r²SCAN molecular dynamics run on Si(100)-2×1 fully covered by F-Si-Si-F dimers, recoil ejection of F from the surface, kick 25° from the outward normal at a random open azimuth to the F atom, which has 1 F-Si bond to the surface and is outermost, 1.18 nm² cell at 0 K (remark: this method missed its lab check on differences between elements' cohesive energies; from the kinematics of one elastic head-on hit from behind, so not a sputtering threshold) finished: He ion energy required to give the threshold recoil in a head-on elastic collision = 12.8 eV, Ne ion energy required to give the threshold recoil in a head-on elastic collision = 7.34 eV, Ar ion energy required to give the threshold recoil in a head-on elastic collision = 8.39 eV, Kr ion energy required to give the threshold recoil in a head-on elastic collision = 12.2 eV, Xe ion energy required to give the threshold recoil in a head-on elastic collision = 16.6 eV, critical electron-beam energy for recoil ejection = 60.0 keV